{"compound": "orthorhombic TiMo₃", "space_group": "Cmmm", "system": "lattice fixed to that of WMo₃", "method": "DFT (PBEsol)", "calculated band gap [eV]": 0.00}
{"compound": "tetragonal AgInV₂O₆", "space_group": "P4/mmm", "system": "at 16 GPa", "method": "DFT (r2SCAN)", "calculated band gap [eV]": 0.00}